First-principles data

An In atom (with a share of the trapped electrons; neighbours O at 2.16, 2.26 and 2.43 Å; nearest metal Zn at 2.92 Å; 3.52 Å from the defect) at interstitial H (charge -1; as a hydroxyl; nearest metals Ga at 2.4 Å, In at 2.7 Å, Ga at 2.7 Å, In at 2.9 Å and Ga at 3.2 Å) in a-InGaZnO4 (cooling rate 3 K/ps) was studied in r2SCAN (remark: such values missed their lab check, which had only other elements; a learned potential made the glass; it may ionize in a larger cell; metals trap two of the electrons, and in HSE06 such forms are almost never as stable as charge +1), where its QCC C_Q for In-115 equals -289 MHz and its EFG asymmetry parameter η equals 0.52.